## Nb3TaAs2P2 (Pmm2), -2.4% biaxial strain in the (001) plane
r2SCAN results
remark: doubtful
density of states N(E) averaged over approximately EF ± 0.2 eV: 0.121 states/eV per atom

## AuNiSn2 intermetallic (P3m1)
optB88-vdW results
calculated VBM–CBM gap: 0.00 eV